Computed values

When Ca4Pd4AlCd (Pmmm) is calculated with PET-OMat-S (machine-learned potential), the softest optical mode frequency at q = 0 (negative if unstable) is 51.04 cm^-1.